Calculations on V6CoPd (Pm-3) with OFR2 yield a formation energy per atom of -0.16 eV/atom. With r²SCAN, we obtain for tetragonal Hg4 S1 Se2 Te1 (No. 121) (remark: doubtful) a formation energy per atom of -0.21 eV/atom. With r²SCAN, we obtain for monoclinic Ca$_{3}$Li$_{4}$In$_{2}$ intermetallic (No. 12) a formation energy per atom of -0.30 eV/atom. Calculations on monoclinic hafnium titanium telluride (HfTiTe$_{4}$) (No. 13) with HSE06+D3(BJ) (remark: doubtful: it includes the strain energy of another functional's geometry) yield a formation energy per atom of -0.87 eV/atom. Calculations on CdSn4Se5 (I4/m) with rMS-RPBEl yield a formation energy per atom of -0.34 eV/atom. Calculations on monoclinic La4 P1 Sn1 Te2 (No. 10) with LDA (remark: doubtful: it includes the strain energy of another functional's geometry) yield a formation energy per atom of -1.41 eV/atom. With optPBE-vdW, we obtain for tetragonal TiB (titanium monoboride) (No. 141) a formation energy per atom of -0.80 eV/atom. In the lab, TiB (Pnma) shows a formation enthalpy of -160.25 kJ/mol (298 K). Calculations on monoclinic PdNi$_{2}$BiIn$_{6}$ intermetallic (No. 6) with PBEsol yield a formation energy per atom of -0.12 eV/atom. With SCAN, we obtain for monoclinic magnesium aluminum zinc sulfide (Mg$_{2}$Al$_{2}$ZnS$_{6}$) (No. 12) (remark: doubtful: it includes the strain energy of another functional's geometry) a formation energy per atom of -1.29 eV/atom. Calculations on orthorhombic YSc$_{2}$Sn$_{4}$ intermetallic (No. 71) with r²SCAN yield a formation energy per atom of -0.54 eV/atom. With PET-OMat-S (machine-learned potential), we obtain for monoclinic Se1 Sn3 Te6 Zn4 (No. 12) a formation energy per atom of -0.24 eV/atom. With PBEsol, we obtain for orthorhombic strontium vanadium nitride (Sr$_{3}$VN$_{3}$) (No. 63) a formation energy per atom of -1.01 eV/atom. Calculations on monoclinic Co$_{4}$PdCu intermetallic (No. 8) with PBEsol yield a formation energy per atom of 0.11 eV/atom. With r²SCAN, we obtain for Ti2WCo3AlGe2 (Pm) (remark: doubtful) a formation energy per atom of -0.27 eV/atom. With MACE-MPA-0 (machine-learned potential), we obtain for tetragonal Sc$_{4}$RuCo intermetallic (No. 123) a formation energy per atom of -0.36 eV/atom. Calculations on monoclinic VCr$_{2}$ intermetallic (No. 11) with RPA@r2SCAN yield a formation energy per atom of -0.04 eV/atom.